Compound  Symmetry  Case  Method  Remark  Result
amorphous ternary oxide containing gallium and zinc in a mole ratio of 2 to 1  -  Zn atom (bonded to 4 O; 3.72 Å from the defect) at an O vacancy with one H 3.0 Å away (charge -1; as H on metal; the missing O was bonded to 2 Ga and 2 Zn; the metals nearest to the vacant site are Ga at 1.1 Å, Ga at 1.7 Å, Zn at 2.5 Å, Ga at 3.2 Å and Zn at 3.4 Å)  HSE06 on r2SCAN geometries  such values missed their lab check; a learned potential made the glass; metals trap two of the electrons; includes a lasting rearrangement of the glass  nuclear quadrupole coupling constant C_Q of ⁶⁷Zn -25.3 MHz
oxalic-acid-induced cleavage of the Zn-O bond in the Zn(OH)(H2O)2-OIn(OH)2(H2O) cluster model of an In, Ga, Zn or Sn oxide (e.g. IGZO or ITO), in aqueous solution  -  3 further explicit waters, etchant at 1 mol/L, a path on which the metal first binds the new group  LC-ωPBE-D3(BJ)/SMD//B3LYP-D4  this method missed its lab check; the metal has fewer neighbors than in many solids, so may react far more easily than its film; the metal may hold too few waters; ωB97M-V's barriers on metals are below measured ones; forms with a further bridge, which can be much lower, were left out  Gibbs energy of activation at 25 °C taken as the largest increase from the reactants or any preceding minimum 32.3 kJ mol⁻¹; per-bond log10 TST rate (rate in s⁻¹) for 1 M etchant at T = 25 °C 7.1
zinc-blende GaAs  F-43m  Sn on Ga's site next to Zn on Ga's site, charge 0, atom: Sn with 4 As at 2.58 to 2.61 Å, part of the defect  PBEsol ΔSCF on r2SCAN geometries  such values missed their lab check, which had only other elements; one k-point can split like atoms by about 0.3 eV  Sn 3d core-level binding energy shift relative to substitutional Sn on the Ga site in charge state +1 -0.26 eV
gas-phase dissociative electron attachment e⁻ + ScH(NMe2)2 → ScH(NMe2)⁻ + NMe2  -  -  PBE0-D3(BJ)//ωB97X-D3(BJ)  not checked against measurements  E_th (thermochemical, 0 K) 3.12 eV
NH2-covered Al/Ru-terminated RuAl(110)  -  1.01 nm² cell  rev-vdW-DF2  not checked against measurements; lies above a mixture of thinner and denser layers in rev-vdW-DF2  average formation energy per adsorbate with respect to NH3 and H2 gases, 12.8 adsorbates/nm² -0.16 eV
clean GaAs(110) surface  -  reaction PH3(g) → PH2* + H* (dissociative adsorption; PH2 goes to the Ga atom and H to the Sb atom) at two bonded surface atoms (bare Ga and bare Sb), 1.35 nm² cell  ωB97M-V//r2SCAN+rVV10  r2SCAN+rVV10 missed its lab check on barriers  activation barrier from the adsorbed state 1.75 eV; transition-state energy relative to the separated reactants 0.98 eV; ΔE‡_rev 0.86 eV
the reaction cyclo[CH2CH2CH2CH2CH2CH2CH2CH2]* → cyclo[CH2CH2CH2CH2CH2CH2CH2CH]* + H* on Rh(100)  -  -  optB88-vdW//rev-vdW-DF2  the same calculation in rev-vdW-DF2 missed its lab check  barrier height from the adsorbed reactant to the transition state 0.56 eV; apparent activation energy relative to the gas-phase reactant -0.43 eV
OsSi  Pm-3m, No. 221  -  RPBE on rescaled r2SCAN geometries  -  bulk DOS at the Fermi level 0.145 states/(eV atom)
the reaction SiH3N(CH3)2* → SiH2N(CH3)2* + H* on Si-terminated CoSi2(111) precovered with 2.7 Me-amd per nm²  -  1.49 nm² cell, Me-amd: N,N'-dimethylacetamidinate  RPBE//rev-vdW-DF2  an adsorbed state may be short-lived; the layer has a lower arrangement that the search missed; the reactant is unbound in this method, so this means little  barrier height from the adsorbed reactant to the transition state 1.32 eV
cubic Y2O3  Ia-3, No. 206  vacancy-nitrogen pair (Va(O)–N(O)), charge 0, spin 1/2, about C1 symmetry  PBEsol on HSE06 geometries  -  total nitrogen spin population 0.03 electrons; total oxygen spin population 0.25 electrons; total yttrium spin population 0.72 electrons
the product complex of the gas-phase ligand exchange Ta((CH3)3CN)(N(CH3)2)3 + Al(CH3)3 → Ta((CH3)3CN)(N(CH3)2)2(CH3) + Al(N(CH3)2)(CH3)2  -  singlet  ωB97X-D3(BJ)  -  Al-N internuclear distance for the bond formed in going from reactants to products 1.94 angstrom; Mayer bond order of the new Al–N bond made by the reaction 0.61
AlInP2  P-4m2, No. 115  substitutional manganese impurity at the aluminum site  HSE  this method missed its lab check  most positive stable charge state 0.00 e; q_min (lowest stable charge state) -1 e